Simulation summary

| crystal | symmetry | functional | hole effective mass mh* harmonically averaged over directions [m_e] | isotropic shear modulus μ (Hill approximation) [GPa] | modulus of elasticity (Hill average) [GPa] | c11 [GPa] | c12 [GPa] |
|---|---|---|---|---|---|---|---|
| KIrSe2 | R3m, #160 | GGA-PBEsol | 0.921 | 32.13 | 82.21 | 136.1 | 49.85 |